formula & system & theory & formation energy [eV] \\
\hline
CsCl-type IrAl & point defect $\mathrm{V_{Al}}$[0], 64-atom simulation cell, Al-rich chemical potentials & DFT-r2SCAN & 1.51 \\